Formula  Case  Theory  Remark  Vacuum work function [eV]
TiSnSe4  2D form, +1% biaxial strain in its plane  LDA+SOC  -  6.02
Ta2PdS6  2D form, +0.5% biaxial strain in its plane  DFT (PBEsol)  -  5.53
LaZrBr2  2D form, +1.2% biaxial strain in its plane  DFT (PBEsol)  doubtful  4.27
NbSnSe2Te2  2D form, +1.2% biaxial strain in its plane  DFT-LDA  doubtful  5.29
ZrTiTe4  2D form, +3% biaxial strain in its plane  DFT (PBEsol)  -  4.98
TaSnS4  2D form, on the lattice of TaSnSe4  DFT (PBE)  -  5.59
TaWMo2Se8  2D form  DFT (PBE)  -  5.35
TaS2  sheet  HSE06 hybrid DFT  doubtful: this k-mesh is coarse for a metal  4.98
Hf2SSe2Te  sheet, on the lattice of Pt2SSe2Te  DFT-LDA  doubtful  5.06
ZrSnSe4  sheet, +2.4% uniaxial strain in its plane, at right angles to a shortest lattice vector  DFT (PBEsol)  -  5.98
TiSSe  2D form  r2SCAN meta-GGA  doubtful  5.51
HfZr2Se5Te  2D form  rev-vdW-DF2  -  5.19
CuO  sheet  DFT (PBE)  -  4.86
FeI2  sheet, +2% uniaxial strain along a shortest lattice vector  DFT (PBEsol)  -  4.90
Zr2S2SeTe  2D form, on the lattice of Mo2S2SeTe  r2SCAN meta-GGA  doubtful  4.80
SnVS4  2D form  r²SCAN+rVV10  -  6.34